We ran r2SCAN+SOC on HfCu2Zn (P4/mmm) (on the lattice of HfIr2Zn) and found that its density of states N(E) averaged over approximately E_F ± 0.2 eV is 0.773 states/eV per atom.
When Sc6N3S2O (C2/m, monoclinic) is calculated with GGA-PBEsol, the longitudinal sound velocity v_l (polycrystalline) is 8.528 km s⁻¹, the polycrystalline shear wave velocity is 5.089 km s⁻¹ and the θ_D from elastic constants is 713.4 K.
When ordered In0.75Al0.25P0.75As0.25 (R3m, rhombohedral) is calculated with r²SCAN, the ρ is 4.489 g cm⁻³, the mean nearest-neighbour distance is 2.466 angstrom, the a is 8.256 angstrom, the unit-cell parameter c is 10.14 angstrom and the As-site bond length averaged over the 4 nearest neighbours is 2.572 angstrom.
We ran GGA-PBEsol on Sc3Cd3As3SeS2 (Cm, monoclinic) (remark: doubtful: it relaxed to a cell whose proportions differ from the given one's by over 8%) and found that its static k value is 12.3.
We ran MACE-MPA-0 (machine-learned potential) on PdAgO2 (R-3m) and found that its mean atomic volume is 14.2 Å³ per atom.
We ran GGA-PBEsol on Nb3MoRu2 intermetallic (Cmmm, orthorhombic) and found that its mean atomic volume is 15.7 Å³ per atom.
When Ge4Sn2SeTe5 (P3m1) is calculated with MACE-MPA-0 (machine-learned potential), the formation enthalpy is -0.19 eV atom⁻¹.
When ordered HgS0.2Se0.6Te0.2 (R3m, rhombohedral) is calculated with GGA-PBEsol, the bulk modulus B_0 is 50 GPa.
When Ag3Al2GaS6 (P31m) is calculated with HSE, the ρ is 4.761 g cm⁻³, the mean nearest-neighbour distance is 2.417 angstrom, the a is 6.130 angstrom, the unit-cell parameter c is 6.856 angstrom, the mean bond length at the Al site for 6-fold coordination is 2.422 angstrom and the mean bond length at the Ga site for 6-fold coordination is 2.461 angstrom.
We ran GGA-PBEsol on LaPd2Ga intermetallic (R-3m, rhombohedral) (same cell size and shape as LaPd2Sn) and found that its ρ(300 K) is 25.0 uOhm cm.
When MgZn2Al3 intermetallic (P2/m, monoclinic) is calculated with DFT-LDA, the density of states N(E) averaged over approximately E_F ± 0.4 eV is 0.341 states/eV per atom.
We ran GGA-PBEsol on calcium lanthanum sulfide (CaLaS2) (R-3m, rhombohedral) and found that its orientationally averaged ρλ figure of merit is 18.59 10⁻¹⁶ Ω m², its ρλ perpendicular to the c-axis is 17.44 10⁻¹⁶ Ω m², its ρλ along the c-axis is 21.40 10⁻¹⁶ Ω m², its Hill-averaged Poisson ratio is 0.260, its longitudinal sound velocity v_l (polycrystalline) is 5.458 km s⁻¹ and its polycrystalline shear wave velocity is 3.106 km s⁻¹.
When Sn3TiS3Se5 (P3m1, trigonal) (+1.6% [1-100] uniaxial strain) is calculated with optB88-vdW, the mean atomic volume is 25.1 Å³ per atom.
When IrCuAl6 intermetallic (P4/mmm, tetragonal) is calculated with GGA-PBEsol (remark: without LO-TO splitting), the top zone-centre optical mode is 372 cm^-1.
When CuCeOSe (P4/nmm, tetragonal) is calculated with GGA-PBEsol, the lowest zone-centre optic mode frequency (negative when imaginary) is 69.89 cm^-1.
When SrZrNi2 (P4/mmm) is calculated with HSE, the θ_D from elastic constants is 289.3 K.